DFT results

compound & case & method & remark & result \\
\hline
amorphous SiO2 with 4.1 OH/nm² & reaction Ru(chd)(CO)3 → Ru(chd)(CO)2* + CO (Ru(chd)(CO)3 = tricarbonyl(1,3-cyclohexadiene)ruthenium) at a full inhibitor layer of trimethoxy(propyl)silane (bound by Si(nPr)(OMe)3 + H* → SiC5H13O2* + CH4O; 2.8 per nm²), less one molecule per cell,, slab cell with a surface area of 1.45 nm² & r2SCAN+rVV10 & an unconfirmed saddle; one patch of a glass that a learned potential made; the slab has a lower form & Bader charge of the reacting O atom at the transition state -1.49 e; Bader charge of the reacting Ru atom at the transition state 0.84 e; Bader charge of the reacting C atom at the transition state 1.11 e \\
pristine amorphous HfO2 surface & etch step *HfF3 + HF(g) → *HfF3-F + H (on 1 O) (HF splitting its H-F bond; once the site has reacted with 3 HF), A = 1.19 nm² per surface cell & r2SCAN+rVV10 & one patch of a glass that a learned potential made & Bader charge of the reacting O atom at the transition state -1.36 e; Bader charge of the reacting Hf atom at the transition state 2.83 e; Bader charge of the reacting F atom at the transition state -0.77 e; Bader charge of the reacting H atom at the transition state 0.72 e \\
amorphous Al2O3 with 7.2 OH per nm² & reaction O-H* + MoO2Cl2 → O-MoO2Cl* + HCl at a full inhibitor layer of 2,2,6,6-tetramethyl-3,5-heptanedione (enol) (bound by Hthd + OH* → C11H19O2* + H2O; 1.8 per nm²), less one molecule per cell,, 1.11 nm² cell & r2SCAN+rVV10 & one patch of a glass that a learned potential made; the slab has a lower form & Bader charge of the reacting O atom at the transition state -1.25 e; Bader charge of the reacting H atom at the transition state 0.53 e; Bader charge of the reacting Mo atom at the transition state 2.58 e; Bader charge of the reacting Cl atom at the transition state -0.64 e \\
amorphous TiO2 with 4.1 OH/nm² & reaction O-[C4H12NSi]* + TiCl4 → O-TiCl3* + [C4H12NSi]Cl* at a full inhibitor layer of bis(dimethylamino)dimethylsilane (bound by SiMe2(NMe2)2 + H* → SiC4H12N* + C2H7N; 2.0 per nm²), slab cell with a surface area of 1.46 nm² & r2SCAN+rVV10 & one patch of a glass that a learned potential made & Bader charge of the reacting O atom at the transition state -1.26 e; Bader charge of the reacting Si atom at the transition state 2.98 e; Bader charge of the reacting Ti atom at the transition state 2.16 e; Bader charge of the reacting Cl atom at the transition state -0.70 e \\